{"compound": "chalcopyrite AgGaS2 (110)", "space_group": "I-42d", "system": "10.2 Å thick film", "method": "HSE06+D3(BJ)-ATM", "ionization energy [eV]": 6.68}